Calculated properties

formula & case & method & remark & result \\
\hline
amorphous HfO₂ with 6.7 OH/nm² & (cyclopentadienyl)trimethoxohafnium adsorbed on a full inhibitor layer of (dimethylamino)trimethylsilane (bound by SiMe3(NMe2) + H* → SiC3H9* + C2H7N; 2.5 per nm²), simulation cell cross-section 1.19 nm² & transition-state theory on optB88-vdW//r²SCAN+rVV10 & not checked against measurements; one patch of a glass that a learned potential made; with estimated vibrations & activation energy for molecular desorption from the Arrhenius equation at 250 °C 1.04 eV; log10 of the rate coefficient for molecular desorption in s⁻¹ at 150 °C 5.9; log10 of the rate coefficient for molecular desorption in s⁻¹ at 250 °C 8.3; log10 of the rate coefficient for molecular desorption in s⁻¹ at 350 °C 9.9 \\
amorphous MoO₃ with 4.1 OH/nm² (model of the native oxide on Mo) & reaction O-H* + MoO2Cl2 → O-MoO2Cl* + HCl at a full inhibitor layer of pyridine (bound by pyridine → C5H4N* + H*; 2.0 per nm²), simulation cell cross-section 1.46 nm² & optB88-vdW//r²SCAN+rVV10 & not checked against measurements; one patch of a glass that a learned potential made & ΔE, separated reactants → adsorbed products -1.08 eV \\
bare W(110) & reaction [C5H7O2]* + Hf(MeCp)2Me2 → Me* + [C5H7O2]Hf(MeCp)2Me* (Hf(MeCp)2Me2 = dimethylbis(methylcyclopentadienyl)hafnium) at a full inhibitor layer of acetylacetone (enol) (bound by Hacac → C5H7O2* + ½ H2; 2.7 per nm²), 1.48 nm² cell & r²SCAN+rVV10 & not checked against measurements; a higher saddle may lie on the way; an unconfirmed saddle & TS energy relative to separated reactants 1.97 eV; activation energy from the adsorbed state 2.67 eV \\
clean TiN(100) surface & reaction Mo(CO)6 → Mo(CO)5* + CO* at a full inhibitor layer of octylphosphonic acid (bound by OctPO3H2 → PC8H18O3* + ½ H2; 5.0 per nm²), 1.78 nm² surface unit cell, gas-phase pressure of 10 Pa & transition-state theory on r²SCAN+rVV10 & not checked against measurements; a surface atom is drawn up, over an unknown barrier; from a constrained structure, not a true saddle; the final products' energy is unknown; with estimated vibrations & log10 of the net rate per site in s⁻¹ at 150 °C, ignoring competing reactions -61.7; log10 of the net rate per site in s⁻¹ at 250 °C, ignoring competing reactions -50.3; log10 of the net rate per site in s⁻¹ at 350 °C, ignoring competing reactions -42.5 \\
Si₀.₅Ge₀.₅(100) surface with each dimer's Si bearing OH and its Ge bearing H, on alternate sides of the dimer row & bis(ethylcyclopentadienyl)ruthenium adsorbed on a full inhibitor layer of (dimethylamino)trimethylsilane (bound by SiMe3(NMe2) + H* → SiC3H9* + C2H7N; 3.3 per nm²), less one molecule per cell,, simulation cell cross-section 1.22 nm² & r²SCAN+rVV10 & one random arrangement of the alloy & shortest distance from the molecule's Ru to the surface's H 2.83 Å; elevation of the precursor's Ru above the highest non-hydrogen atom of the undisturbed layer 0.7 Å \\
clean Cu(111) surface & reaction Ru(EtCp)(NC4H4) → Ru(EtCp)* + NC4H4* (Ru(EtCp)(NC4H4) = (ethylcyclopentadienyl)(pyrrolyl)ruthenium) at a full inhibitor layer of aniline (bound by aniline → C6H6N* + ½ H2; 5.4 per nm²), less one molecule per cell,, 1.48 nm² surface unit cell, gas-phase pressure of 10 Pa & transition-state theory on rev-vdW-DF2//r²SCAN+rVV10 & not checked against measurements; a higher saddle may lie on the way; a surface atom is drawn up, over an unknown barrier; from a constrained structure, not a true saddle; the product can fall back, so it assumes a further step that takes 1 s; with estimated vibrations & log10 of the net rate per site in s⁻¹ at 150 °C, ignoring competing reactions -29.9; log10 of the net rate per site in s⁻¹ at 250 °C, ignoring competing reactions -25.6; log10 of the net rate per site in s⁻¹ at 350 °C, ignoring competing reactions -23.5 \\
bare amorphous Al2O3 & tricarbonyl(trimethylenemethane)ruthenium adsorbed on a full inhibitor layer of (dimethylamino)trimethylsilane (bound by SiMe3(NMe2) → SiC4H12N* + CH3*; 0.9 per nm²), 1.11 nm² cell, gas at 10 Pa & transition-state theory on r²SCAN+rVV10 & not checked against measurements; one patch of a glass that a learned potential made; with estimated vibrations & lg θeq for molecular adsorption at 250 °C, with no reactions considered -5.9 \\
bare Ru(0001) & reaction Ta(NtBu)(NMe2)3 → C10H26N4Ta* + H* (by C-H scission; Ta(NtBu)(NMe2)3 = (tert-butylimido)tris(dimethylamido)tantalum) at a full inhibitor layer of butanethiol (bound by BuSH → C4H9S* + ½ H2; 5.7 per nm²), less one molecule per cell,, 1.57 nm² cell & r²SCAN+rVV10 & not checked against measurements & ΔE, separated reactants → adsorbed products 1.05 eV \\
amorphous SiO₂ with 4.1 OH/nm² & reaction O-H* + Ir(acac)3 → O-Ir(acac)2* + Hacac (Ir(acac)3 = tris(acetylacetonato)iridium) at a full inhibitor layer of (dimethylamino)trimethylsilane (bound by SiMe3(NMe2) + H* → SiC3H9* + C2H7N; 2.8 per nm²), less one molecule per cell,, 1.45 nm² surface unit cell, gas-phase pressure of 10 Pa & transition-state theory on ωB97M-V//r²SCAN+rVV10 & not checked against measurements; one patch of a glass that a learned potential made; the slab has a lower form; with estimated vibrations & decadic logarithm of the rate constant for release of the gaseous product from the surface in s⁻¹ at 250 °C 8.5 \\
clean Mo(110) surface & reaction Al(iBu)3 → C12H26Al* + H* (by C-H scission; Al(iBu)3 = triisobutylaluminium) at a full inhibitor layer of butanethiol (bound by BuSH → C4H9S* + ½ H2; 5.9 per nm²), 1.54 nm² surface unit cell, gas-phase pressure of 10 Pa & transition-state theory on optB88-vdW//r²SCAN+rVV10 & not checked against measurements; from a constrained structure, not a true saddle; the final products' energy is unknown; the inhibitors move aside, over an unknown barrier; with estimated vibrations & log10 of the net rate per site in s⁻¹ at 150 °C, ignoring competing reactions -35.9; log10 of the net rate per site in s⁻¹ at 250 °C, ignoring competing reactions -29.8; log10 of the net rate per site in s⁻¹ at 350 °C, ignoring competing reactions -25.5 \\
wurtzite CoO(0001) with 5.7 bridging OH per nm² (a model of cobalt's native oxide) & reaction O-H* + Hf(NO3)4 → O-Hf(NO3)3* + HNO3, 1.40 nm² cell & HSE06-D3(BJ)//r²SCAN+rVV10 & not checked against measurements & ΔE, separated reactants → adsorbed products -1.44 eV; reaction energy to the fully separated products, referenced to the separated reactants -1.42 eV; E_des of the gaseous product 0.03 eV \\
OH/NH-covered β-Si₃N₄(0001), with 6.0 OH nm⁻² and 6.0 NH nm⁻² & reaction O-H* + Ru(C6H6)(chd) → O-Ru(C6H6)(chd·H)* (Ru(C6H6)(chd) = (benzene)(1,3-cyclohexadiene)ruthenium), simulation cell cross-section 1.50 nm² & ωB97M-V//r²SCAN+rVV10 & not checked against measurements; the slab has a lower form & ΔE, separated reactants → adsorbed products -0.30 eV \\
clean Co(0001) surface & reaction CoCp2 → C10H9Co* + H* (by C-H scission; CoCp2 = bis(cyclopentadienyl)cobalt) at a full inhibitor layer of butanethiol (bound by BuSH → C4H9S* + ½ H2; 6.1 per nm²), 1.47 nm² surface unit cell, gas-phase pressure of 10 Pa & transition-state theory on r²SCAN+rVV10 & not checked against measurements; a surface atom is drawn up, over an unknown barrier; from a constrained structure, not a true saddle; its electronic state is in doubt; the final products' energy is unknown; with estimated vibrations & log10 of the net rate per site in s⁻¹ at 150 °C, ignoring competing reactions -63.2; log10 of the net rate per site in s⁻¹ at 250 °C, ignoring competing reactions -51.4; log10 of the net rate per site in s⁻¹ at 350 °C, ignoring competing reactions -43.3 \\
clean Pt(111) surface & reaction [C4H9O3P]H* + MoCl5 → [C4H9O3P]MoCl4* + HCl at a full inhibitor layer of butylphosphonic acid (bound by BuPO3H2 → PC4H10O3* + ½ H2; 4.8 per nm²), 1.67 nm² surface unit cell, gas-phase pressure of 10 Pa & transition-state theory on r²SCAN+rVV10 & not checked against measurements; from a constrained structure, not a true saddle; the products lie above the transition state; with estimated vibrations & Arrhenius activation energy of the reaction from the adsorbed state at 400 °C 0.66 eV; log10 of the prefactor of the reaction from the adsorbed state in s⁻¹ at 400 °C 13.2; base-10 logarithm of the unimolecular rate constant from the adsorbed state in s⁻¹ at 400 °C 8.3; log10 of the probability of reaction per gas-surface collision at 400 °C -5.7 \\
amorphous WO3 with 4.1 OH per nm² (a model of tungsten's native oxide) & reaction O-H* + MoCl5 → O-MoCl4* + HCl at a full inhibitor layer of acetic acid (bound by AcOH + OH* → C2H3O2* + H2O; 3.4 per nm²), 1.46 nm² cell, gas at 10 Pa & transition-state theory on HSE06-D3(BJ)//r²SCAN+rVV10 & not checked against measurements; a product has no bond to the surface, and might desorb; a surface atom is drawn up, over an unknown barrier; an unconfirmed saddle; its electronic state is in doubt; may be too low, as electrons probably enter the slab's coarsely sampled conduction band; one patch of a glass that a learned potential made; with estimated vibrations & log10 of the net rate per site in s⁻¹ at 250 °C, ignoring competing reactions -8.8; log10 of the net rate per site in s⁻¹ at 400 °C, ignoring competing reactions -6.9; log10 of the net rate per site in s⁻¹ at 550 °C, ignoring competing reactions -5.7 \\
dimerized Si(100)-(2×1) slab bearing one NH₂ per dimer along one side of the row and one H per dimer along the other & (cyclopentadienyl)tris(dimethylamido)hafnium adsorbed, simulation cell cross-section 1.18 nm² & r²SCAN+rVV10 & - & shortest distance from the molecule's N to the surface's H 2.24 Å \\
hydroxylated monoclinic ZrO2(-111), with 4.5 bridging OH per nm², carrying the product of O-H* + Ru(EtCp)(dmpd) → O-Ru(EtCp)* + Hdmpd & reaction Ru(EtCp)* + H2 → RuH* + EtCpH, 1.33 nm² surface unit cell, gas-phase pressure of 10 Pa & transition-state theory on rev-vdW-DF2//r²SCAN+rVV10 & not checked against measurements; a barrierless path may exist; from a constrained structure, not a true saddle; includes a rearrangement of the surface; with estimated vibrations & base-10 logarithm of the unimolecular rate constant from the adsorbed state in s⁻¹ at 250 °C 10.6 \\